DFT results

Calculations on the Σ11(113)[1-10] STGB in bcc Mo with RPBE (remark: the same calculation in r2SCAN missed its lab check) yield a grain boundary energy of 1.803 J/m².